Computed values

[optB88-vdW//r2SCAN+rVV10] Mo native oxide, modeled as a-MoO3 with 4.1 OH/nm², reaction [C4H12NSi]* + Ru(tmm)(CO)3 → [C4H12NSi]Ru(tmm)(CO)2* + CO (Ru(tmm)(CO)3 = tricarbonyl(trimethylenemethane)ruthenium) at a full inhibitor layer of bis(dimethylamino)dimethylsilane (bound by SiMe2(NMe2)2 + H* → SiC4H12N* + C2H7N; 2.0 per nm²), 1.46 nm² cell (remark: not checked against measurements; one patch of a glass that a learned potential made): adsorbed-product state energy with respect to the isolated reactants = 0.25 eV, reaction energy from the separated reactants to the separated products = 0.49 eV
[HSE06-D3(BJ)//r2SCAN+rVV10] amorphous HfO2 with 6.7 OH per nm², reaction C6H6O3P* + H* → PhPO3H2 at a full inhibitor layer of phenylphosphonic acid (bound by PhPO3H2 + OH* → PC6H5O3* + H* + H2O; 3.3 per nm²), 1.19 nm² cell (remark: r2SCAN+rVV10 missed its lab check on layers' densities and losses; one patch of a glass that a learned potential made): reaction energy to the separated products = 4.53 eV
[r2SCAN+rVV10] bare Ru(0001), reaction [C2H5S]* + Ru(tmm)(CO)3 → [C2H5S]Ru(tmm)(CO)2* + CO (Ru(tmm)(CO)3 = tricarbonyl(trimethylenemethane)ruthenium) at a full inhibitor layer of diethyl sulfide (bound by Et2S → C2H5S* + C2H5*; 2.5 per nm²), 1.57 nm² cell (remark: not checked against measurements): adsorbed-product state energy with respect to the isolated reactants = -0.48 eV
[RPBE//r2SCAN+rVV10] clean (111) facet of Cu, reaction C12H28NSi* + H2 → SiMe2(nOct)(NMe2) + H* at a full inhibitor layer of (dimethylamino)dimethyl(octyl)silane (bound by SiMe2(nOct)(NMe2) → SiC12H28N* + ½ H2; 1.3 per nm²), 1.48 nm² cell (remark: r2SCAN+rVV10 missed its lab check on layers' densities and losses): adsorbed-product state energy with respect to the isolated reactants = -0.98 eV, reaction energy from the separated reactants to the separated products = -2.41 eV, desorption energy of the gaseous by-product = -1.43 eV
[HSE06-D3(BJ)//r2SCAN+rVV10] H-passivated 4H-SiC(0001) with one H atom per top-layer Si, reaction Si-H* + Hf(NEtMe)4 → Si-NEtMe* + HfH(NEtMe)3 (Hf(NEtMe)4 = tetrakis(ethylmethylamido)hafnium), 1.56 nm² cell (remark: not checked against measurements; on the hexagonally stacked one of this polytype's two terraces; the gaseous product is hardly bound there): adsorbed-product state energy with respect to the isolated reactants = 1.32 eV
[r2SCAN+rVV10] clean (110) facet of W, reaction PC8H19O3* → C8H18 + PHO3* at a full inhibitor layer of octylphosphonic acid (bound by OctPO3H2 → PC8H18O3* + ½ H2; 5.4 per nm²), 1.48 nm² cell (remark: this method missed its lab check on layers' densities and losses; other bonds change too; the products may lie far above their lowest places): energy of reaction to the adsorbed products = -0.42 eV
[ωB97M-V//r2SCAN+rVV10] amorphous Al2O3 film surface with an areal OH density of 7.2/nm², reaction GaCl3 → GaCl2* + Cl* at a full inhibitor layer of aniline (bound by aniline + OH* → C6H6N* + H2O; 4.5 per nm²), less one molecule per cell,, 1.11 nm² cell (remark: not checked against measurements; one patch of a glass that a learned potential made; the slab has a lower form): adsorbed-product state energy with respect to the isolated reactants = -1.76 eV
[rev-vdW-DF2//r2SCAN+rVV10] bare Mo(110), reaction CH3O3S* → CH3O2S* + O* at a full inhibitor layer of methanesulfonic acid (bound by MeSO3H → CH3SO3* + ½ H2; 5.9 per nm²), 1.54 nm² cell (remark: r2SCAN+rVV10 missed its lab check on layers' densities and losses; the products may lie far above their lowest places): energy of reaction to the adsorbed products = 0.24 eV
[rev-vdW-DF2//r2SCAN+rVV10] amorphous SiO2 film surface with an areal OH density of 4.1/nm², reaction RuCpEt(CO)2 → Ru(C5H5)Et(CO)* + CO (RuCpEt(CO)2 = dicarbonyl(cyclopentadienyl)(ethyl)ruthenium) at a full inhibitor layer of acetic acid (bound by AcOH + OH* → C2H3O2* + H2O; 3.4 per nm²), 1.45 nm² cell (remark: not checked against measurements; one patch of a glass that a learned potential made; the slab has a lower form): adsorbed-product state energy with respect to the isolated reactants = 1.62 eV
[r2SCAN+rVV10] pristine (100) surface of TiN, reaction Co(CO)3(NO) → Co(CO)3* + NO*, 1.16 nm² cell (remark: not checked against measurements): ΔE, separated reactants → adsorbed products, annealed surface = -2.93 eV
[ωB97M-V//r2SCAN+rVV10] non-crystalline Si3N4 with 4.3 surface NH2 and 4.3 surface NH per square nanometer, reaction [C9H21NO3Si]H* + HfCl4 → [C9H21NO3Si]HfCl3* + HCl at a full inhibitor layer of (3-aminopropyl)triethoxysilane (bound by APTES → SiC9H22NO3* + H*; 1.7 per nm²), 1.16 nm² cell (remark: not checked against measurements; its edge-sharing tetrahedra may be unusually reactive; one patch of a glass that a learned potential made; the reference layer relaxed to a lower form; the slab has a lower form): reaction energy from the separated reactants to the separated products = 0.07 eV
[r2SCAN+rVV10] H-terminated Si(110) (one H per top-layer Si atom), reaction RuCp2 → Ru(C5H5)* + C5H5* (opening one of the surface's Si-Si bonds; RuCp2 = bis(cyclopentadienyl)ruthenium), 1.25 nm² cell (remark: not checked against measurements; the product isn't quite the equation's): adsorbed-product state energy with respect to the isolated reactants = 0.86 eV